First-principles data

bilayer of HfSSe (S-Hf-Se from the bottom) on HfSSe (Se-Hf-S from the bottom) midway between AcB CaB and AcB AbC stacking, sites lettered from the bottom, anions in capitals
functional: r2SCAN+rVV10
remark: not checked against measurements
energy relative to AcB CaB stacking: 12.30 meV per unit cell
interlayer spacing between the facing atomic planes: 3.172 Å